DFT results

Formula  Symmetry  Case  Method  Remark  Result
YbPd3B  Pm-3m  -  r²SCAN+rVV10  -  calculated density 10.84 g cm⁻³; energy relative to competing phases 155 meV per atom; E_coh per atom 4.98 eV/atom; N(EF) 1.55 per eV per atom
Cu3ZrSe3  R-3  -  hybrid DFT (HSE06)  -  computed band gap Eg 0.3 eV
Ba2In2Sb3  C2/m  (10-1) slab  RPBE  relaxed again to a volume 8% larger than its try's  ΔE_H (RPBE) 0.18 eV; energy of adsorption of OH (GGA-RPBE) -0.38 eV; RPBE-calculated ΔE_ads(H) − ΔE_ads(OH) 0.56 eV
orthorhombic CaMoO3  -  -  DFT-PBEsol  -  bulk modulus B 188 GPa